First-principles data

| formula | system | functional | remark | energy of a triplet state above the singlet [eV] |
|---|---|---|---|---|
| a free-standing (-101) film of 8 cation layers cut from monoclinic (P21/c) HfO2 | with 3 × (O added as a peroxide) on each face per 35 Å² cell | r2SCAN+rVV10 | not checked against measurements; rough | 3.9 |
| a free-standing (0001) film of 6 cation layers cut from wurtzite (P63mc) AlN | 2×2 cell, with 3 × (Cl⁻ added on the positive face and H⁺ added on the negative face) per 33 Å² cell | r2SCAN+rVV10 | not checked against measurements; rough | 4.6 |
| unsupported (001) nanosheet comprising 8 cationic layers of antipolar Pbca-Hf0.5Zr0.5O2 | bare slab with cations ordered in alternating Hf and Zr planes, Miller indices for a 10.0 × 5.2 × 5.1 Å cell | r2SCAN+rVV10 | not checked against measurements; rough | 4.3 |
| free-standing (011) slab of polar orthorhombic (Pca21) ZrO2 with 8 cation layers | P ∥ c, 1 NH3(ads) per face, 38 Å² cell | r2SCAN+rVV10 | not checked against measurements; only metastable; rough | 4.1 |
| unsupported ultrathin film of alpha-phase Al2O3 (corundum, R-3c) consisting of 12 cation layers parallel to (10-10) | 4.8 × 4.8 × 13.0 Å cell setting, surface peroxide formed by adding 2 O per face per 62 Å² cell | r2SCAN+rVV10 | not checked against measurements; rough | 3.3 |
| free-standing wurtzite (P6_3mc) ZnO(0001) slab with 6 cation layers | 2×2 supercell, 2 Cl⁻ adsorbed on the positive surface and as many H⁺ on the negative surface per 36 Å² cell | r2SCAN+rVV10 | not checked against measurements; rough | 2.7 |